Computed values

Formula & System & Method & Remark & Change in spin moment of the ferromagnetic slab upon adsorption [μB per molecule] \\
\hline
bare Co(0001) substrate & ordered monolayer of the sulfonic acid C6H6O3S (R-SO3H → RSO3* + ½ H2, R = phenyl), 1-molecule cell, 3.17 molecules/nm² & optB88-vdW on rev-vdW-DF2 geometries & not checked against measurements; uncertain by about 0.2 μB & 0.1 \\